Simulation summary

Compound; System; Functional; Remark; Result
Mo on Al's site near the interface of amorphous Al2O3 on monolayer MoS2; 2.3 Å into the amorphous Al2O3 from interface 1, at a site bonded to 4 O; HSE06+D3(BJ); "one site in one model; this method missed its lab check"; A_iso(95Mo) of the atom with the highest spin population, q = 0 83.9 MHz
S vacancy near the interface of amorphous HfO2 on monolayer MoS2; 1.5 Å into the monolayer MoS2 from interface 1, at a site bonded to 3 Mo; HSE06+D3(BJ); "one site in one model; this method missed its lab check"; A_iso(95Mo) of the atom with the highest spin population, q = -2 33.5 MHz